Simulation summary

[DFT (LDA)] wurtzite AlP (space group P63mc), (10-10) surface, 16.6 Å film: CBM depth below vacuum = 4.13 eV